{"formula": "TiN(100) (clean surface)", "case": "reaction MoCl5 → MoCl4* + Cl* at a full inhibitor layer of acetylacetone (enol) (bound by Hacac → C5H7O2* + ½ H2; 3.4 per nm²), 1.78 nm² cell", "xc": "r2SCAN+rVV10", "reacting Mo-Cl distance at the transition state [Å]": 2.77, "reacting Cl-Ti distance at the transition state [Å]": 2.57}
{"formula": "the gas-phase reaction SnH3(iBu) → SnH2 + isobutane", "xc": "ωB97M-V//PBE0-D3(BJ)", "remark": "not checked against measurements", "reaction enthalpy at 298 K [kJ/mol]": 53.6, "Gibbs energy of reaction at 298 K and 1 bar [kJ/mol]": 12, "Gibbs energy of reaction at 500 K and 1 bar [kJ/mol]": -17, "Gibbs energy of reaction at 700 K and 1 bar [kJ/mol]": -45}
{"formula": "the gas-phase dissociative ionization e⁻ + InMe2(StBu) → InMe(StBu)⁺ + CH3 + 2 e⁻", "xc": "ωB97M-V//ωB97X-D3(BJ)", "remark": "not checked against measurements", "thermochemical threshold energy at 0 K [eV]": 8.77}
{"formula": "zincblende cadmium sulphide", "sg": "F-43m", "case": "substitutional N on the S site", "xc": "G₀W₀@r2SCAN + r2SCAN relaxation energies", "remark": "not converged with the cell's size; not checked against measurements", "transition level above valence band (0/-1) [eV]": 0.64}
{"formula": "gas-phase dissociative ionization e⁻ + SnCl3(SMe) → SnCl3 + SMe⁺ + 2 e⁻", "xc": "r2SCAN-D4//ωB97X-D3(BJ)", "remark": "not checked against measurements", "thermochemical threshold energy at 0 K [eV]": 11.65}
{"formula": "EtCOOH adsorbed on hydroxylated monoclinic HfO2(-111), with 2.3 terminal OH and 2.3 bridging OH per nm²", "case": "coverage 0.76 per nm², intact", "xc": "r2SCAN+rVV10", "remark": "at best metastable, as a reacted form is lower in r2SCAN+rVV10", "shortest bond from adsorbate O to surface Hf [Å]": 2.19, "shortest hydrogen bond (O-H···O, from the adsorbate's H to the acceptor) [Å]": 1.36, "largest change in O-H bond length on adsorption [Å]": 0.122, "largest change in C-O bond length on adsorption [Å]": -0.074, "largest change in C-C bond length on adsorption [Å]": 0.015}
{"formula": "single W atom on freestanding 1T-HfSe2 monolayer with one Se vacancy in the top Se layer", "case": "where it lands from below", "xc": "r2SCAN+rVV10", "Bader charge of W [e]": 0.15, "shortest W-Se distance [Å]": 2.42, "shortest W-Hf distance [Å]": 2.81}
{"formula": "clean (0001) surface of ruthenium", "case": "N atom (bonded to 2 C and Si, and to Ru of the surface) of intact adsorbed SiMe3(NMe2), coverage 0.99 per nm²", "xc": "r2SCAN on r2SCAN+rVV10 geometries", "Bader charge of N (ground state) [e]": -1.41, "Bader charge of N (with the core hole, counting its charge) [e]": -1.30, "adsorbate's gain of Bader electrons with the core hole (which overstates the charge transfer)": 0.45}
{"formula": "B adatom on Mo(110) precovered with 10.7 F atoms per nm²", "case": "1.12 nm² cell", "xc": "optB88-vdW//rev-vdW-DF2", "remark": "the same calculation in rev-vdW-DF2 missed its lab check on clean surfaces; the layer has a lower arrangement that the search missed", "formation energy (against BH3(g) and H2(g)) [eV]": -0.48, "change in adsorption energy from the clean surface (positive if weaker) [eV]": 0.36}
{"formula": "bare tungsten(110)", "case": "reaction [C2H3O2]* + HfCpCl3 → Cl* + [C2H3O2]Hf(C5H5)Cl2* (HfCpCl3 = trichloro(cyclopentadienyl)hafnium) at a full inhibitor layer of acetic acid (bound by AcOH → C2H3O2* + ½ H2; 7.4 per nm²), less one molecule per cell,, 1.48 nm² cell", "xc": "r2SCAN+rVV10", "remark": "an unconfirmed saddle", "reacting Hf-O distance at the transition state [Å]": 1.99, "reacting Hf-Cl distance at the transition state [Å]": 3.15, "reacting Cl-W distance at the transition state [Å]": 3.78}
{"formula": "adsorbed SiClI3 on Si-terminated TaSi2(10-12)", "xc": "detailed balance with unit sticking on optB88-vdW//rev-vdW-DF2", "remark": "the same calculation in rev-vdW-DF2 missed its lab check on binding energies", "log10 of the desorption rate constant in s⁻¹ (200 °C)": 9.6, "log10 of the desorption rate constant in s⁻¹ (300 °C)": 10.8, "log10 of the desorption rate constant in s⁻¹ (400 °C)": 11.7}
{"formula": "a-In–Ga–Zn–O with cation ratio In:Ga:Zn = 3:1:1", "case": "In atom (bonded to 5 O; to 6 O without the defect; 2.49 Å from the defect) at an O vacancy (charge +2; the missing O was bonded to 4 In; nearest metals In at 2.3 Å, In at 2.4 Å, In at 2.5 Å, In at 2.6 Å and In at 3.6 Å)", "xc": "r²SCAN", "remark": "such values missed their lab check, which had only other elements; a learned potential made the glass", "quadrupole coupling C_Q of ¹¹⁵In [MHz]": 235, "field-gradient asymmetry η": 0.45}
{"formula": "I-covered Ir(111) at a coverage of 3.9 I atoms/nm², starting from the clean surface", "case": "reaction 1/2 I2(g) → I(surface), 0.76 nm² cell", "xc": "rev-vdW-DF2//r2SCAN+rVV10", "remark": "r2SCAN+rVV10 missed its lab check", "mean reaction energy (from zero up to this coverage) [eV]": -1.87, "mean reaction energy (from 1.3 per nm² up to this coverage) [eV]": -1.82}
{"formula": "H2 adsorbed on the clean RuAl(110) surface", "case": "coverage 1.00 per nm², intact", "xc": "r2SCAN+rVV10", "remark": "partly dissociated, with a bond stretched by over 18%", "deformation energy of the surface [eV]": 0.06, "deformation energy of the adsorbate [eV]": 0.60, "interaction energy of the deformed adsorbate and surface [eV]": -1.60, "nonlocal dispersion term of the adsorption energy [eV]": -0.06, "zero-point energy change on adsorption [eV]": 0.07, "highest harmonic wavenumber of the adsorbate [cm-1]": 2134}
{"formula": "cubic scandia", "case": "vacancy–vacancy complex (V_{O}–V_{O}), in its lowest form at each charge", "xc": "r²SCAN", "remark": "not checked against measurements", "relaxation volume (charge 0) [Å³]": 0.2, "slope of the formation energy with tensile biaxial strain in the (001) plane (charge 0, minimum over orientations) [meV/%]": -11, "slope of the formation energy with tensile biaxial strain in the (001) plane (charge 0, maximum over orientations) [meV/%]": 10, "slope of the formation energy with tensile strain under uniaxial stress along [110] (charge 0, minimum over orientations) [meV/%]": -20, "slope of the formation energy with tensile strain under uniaxial stress along [110] (charge 0, maximum over orientations) [meV/%]": 12}
{"formula": "amorphous In-Zn mixed oxide with a molar In-to-Zn ratio of 1:2", "case": "Zn atom (bonded to 4 O at 1.94 to 2.07 Å), defect-free, quenched sample 1", "xc": "HSE06 on r2SCAN geometries", "remark": "such values missed their lab check; a learned potential made the glass", "quadrupole coupling C_Q of ⁶⁷Zn [MHz]": 20.5}